Simulation summary

[rev-vdW-DF2] the reaction Ru(Me-amd)2(CO)2* → Ru(CH3NC(CH3)NCH2)(Me-amd)(CO)2* + H* on Ru(0001) precovered with 5.7 CO per nm², 1.59 nm² cell, Me-amd: N,N'-dimethylacetamidinate: d_TS(C-H), breaking bond = 1.54 Å, absolute value of the transition-state imaginary frequency, frozen slab = 832 cm-1, net Bader charge of the adsorbate at the transition state = -0.57 e, ZPE correction to E_a,fwd = -0.14 eV